Simulation summary

Calculations on gaseous SiHFBr (name: bromofluorosilyl radical) with ωB97X-D3(BJ) yield a Hirshfeld spin on F of 0.06 and a Hirshfeld spin on Br of 0.12. Calculations on gaseous SiH2F(NsBu2)⁺ (doublet, cation of: (di-sec-butylamino)fluorosilane) with ωB97X-D3(BJ) yield a Hirshfeld spin on F of 0.01 and a Hirshfeld spin population on the di-sec-butylamido ligand of 0.93. With ωB97X-D3(BJ), we obtain for gaseous AlHFCl⁺ (doublet, cation of: chlorofluorohydridoaluminium) a Hirshfeld spin on F of 0.01 and a Hirshfeld spin on Cl of 0.42. With ωB97X-D3(BJ), we obtain for gaseous GeHFCl (name: chlorofluorogermyl radical) a Hirshfeld spin on F of 0.07 and a Hirshfeld spin on Cl of 0.12. Calculations on gaseous BHFCl⁺ (doublet, cation of: chlorofluoroborane) with ωB97X-D3(BJ) yield a Hirshfeld spin on F of 0.05 and a Hirshfeld spin on Cl of 0.56. Calculations on gaseous SiHFCl2⁺ (doublet, cation of: dichlorofluorosilane) with ωB97X-D3(BJ) yield a Hirshfeld spin on F of 0.00 and a Hirshfeld atomic spin population of each Cl of 0.49.